First-principles data

+1.5% biaxially strained clean GaN(10-10), reaction NH3(g) → NH2* + H* (dissociative adsorption; NH2 goes to the Ga atom and H to the N atom) at two bonded surface atoms (bare Ga and bare N), 1.35 nm² cell / transition-state theory on r2SCAN+rVV10 (remark: this method missed its lab check on barriers) / base-10 logarithm of the rate constant (s⁻¹) at 700 °C, with the adsorbed state as the initial state: 9.6 / base-10 logarithm of the rate constant (s⁻¹) at 900 °C, with the adsorbed state as the initial state: 10.2 / base-10 logarithm of the rate constant (s⁻¹) at 1100 °C, with the adsorbed state as the initial state: 10.7
hydroxylated hexagonal La2O3(0001), with 10.0 OH per nm², reaction O-H* + O-Ti(NMe2)3* → (O)2Ti(NMe2)2* + HNMe2 (later ligand exchange; following O-H* + Ti(NMe2)4 → O-Ti(NMe2)3* + HNMe2; the grafted Ti is bonded to one O and one OH of the surface), 1.20 nm² cell / transition-state theory on HSE06-D3(BJ)//r2SCAN+rVV10 (remark: r2SCAN+rVV10 missed its lab check on barriers) / log10[k(100 °C)/s⁻¹]: 10.6 / log10[k(200 °C)/s⁻¹]: 11.1 / log10[k(300 °C)/s⁻¹]: 11.4 / log10[k(400 °C)/s⁻¹]: 11.6
clean Si(001)-2×1, reaction SiH3Cl(g) → SiH2Cl* + H* (dissociative adsorption) at facing atoms of two dimer rows (bare Si and bare Si), 2.36 nm² cell / transition-state theory on HSE06-D3(BJ)//r2SCAN+rVV10 (remark: r2SCAN+rVV10 missed its lab check on barriers) / log_10 k(400 °C) for barrier crossing by the adsorbed reactant (k in s⁻¹): 10.7 / log_10 k(600 °C) for barrier crossing by the adsorbed reactant (k in s⁻¹): 10.8 / log_10 k(800 °C) for barrier crossing by the adsorbed reactant (k in s⁻¹): 10.9
β-Si₃N₄(0001) (NH₂: 6.0 nm⁻², NH: 6.0 nm⁻²), etch step (*N)2(*NH)GeF + HF(g) + H2O(g) → (*N)2GeF2···*NH2 + H2O(g) (HF adding across the Ge-N back bond (to *NH), with H2O as the proton's relay; Ge in place of the reacting Si atom), 1.50 nm² cell / transition-state theory on rev-vdW-DF2//r2SCAN+rVV10 (remark: r2SCAN+rVV10 missed its lab check on barriers; a proton is already shared or passed in the adsorbed state) / log10 of the forward rate constant (s⁻¹) at 25 °C, starting from the adsorbed reactant: -5.4 / log10 of the forward rate constant (s⁻¹) at 250 °C, starting from the adsorbed reactant: 2.0 / log10 of the forward rate constant (s⁻¹) at 600 °C, starting from the adsorbed reactant: 5.9
α-cristobalite SiO2(101) with 4.9 single silanols per nm², reaction Mg-O-H* + SiCl4 → Mg-O-SiCl3* + HCl (next cycle's ligand exchange; following O-H* + MgCp2 → O-Mg(C5H5)* + CpH and then O-Mg(C5H5)* + H2O → O-Mg(OH)* + CpH; the grafted Mg is bonded to two O and one OH of the surface), 1.63 nm² cell / transition-state theory on RPBE//r2SCAN+rVV10 (remark: r2SCAN+rVV10 missed its lab check on barriers; a higher saddle may lie on the way; the starting surface has a lower form) / log10 of the rate constant of crossing the barrier from an intermediate in s⁻¹, 100 °C: 11.4 / log10 of the rate constant of crossing the barrier from an intermediate in s⁻¹, 200 °C: 11.5 / log10 of the rate constant of crossing the barrier from an intermediate in s⁻¹, 300 °C: 11.6 / log10 of the rate constant of crossing the barrier from an intermediate in s⁻¹, 400 °C: 11.7
OH-terminated α-Al₂O₃(0001) with a bridging-OH coverage of 15.3 per nm², reaction O-H* + Fe(iPr-amd)2 → O-Fe(iPr-amd)* + HiPr-amd (first ligand exchange; iPr-amd = N,N'-diisopropylacetamidinato), 1.37 nm² cell / transition-state theory on rev-vdW-DF2//r2SCAN+rVV10 (remark: r2SCAN+rVV10 missed its lab check on barriers; crowded by its periodic images; the products lie above the transition state) / base-10 logarithm of the rate constant (s⁻¹) at 100 °C, with the adsorbed state as the initial state: 10.4 / base-10 logarithm of the rate constant (s⁻¹) at 200 °C, with the adsorbed state as the initial state: 10.9 / base-10 logarithm of the rate constant (s⁻¹) at 300 °C, with the adsorbed state as the initial state: 11.2 / base-10 logarithm of the rate constant (s⁻¹) at 400 °C, with the adsorbed state as the initial state: 11.5
Ru(10-10) with 1.1×10¹⁴ cm⁻² F adsorbed on the terrace, etch step *RuF3 + *F → RuF4(g) (the Ru is an adatom, and takes F from the terrace), 0.92 nm² cell / transition-state theory on rev-vdW-DF2//r2SCAN+rVV10 (remark: not checked against measurements; a higher saddle may lie on the way; its electronic state is in doubt; r2SCAN+rVV10's magnetism here may be an artefact; the initial surface has a lower form; the products lie above the transition state) / lg(k/s⁻¹) for passage over the barrier at 25 °C: 11.5 / lg(k/s⁻¹) for passage over the barrier at 250 °C: 12.0 / lg(k/s⁻¹) for passage over the barrier at 600 °C: 12.3
hydroxylated monoclinic HfO₂(001) surface bearing 7.6 bridging OH per nm², reaction O-H* + O-AlMe(OiPr)* → (O)2Al(OiPr)* + CH4 (later ligand exchange; following O-H* + AlMe2(OiPr) → O-AlMe(OiPr)* + CH4; the grafted Al is bonded to two O and one OH of the surface), 1.06 nm² cell / transition-state theory on RPBE//r2SCAN+rVV10 (remark: r2SCAN+rVV10 missed its lab check on barriers) / lg(k/s⁻¹) for passage through the transition state at 100 °C: 0.8 / lg(k/s⁻¹) for passage through the transition state at 200 °C: 3.4 / lg(k/s⁻¹) for passage through the transition state at 300 °C: 5.1 / lg(k/s⁻¹) for passage through the transition state at 400 °C: 6.3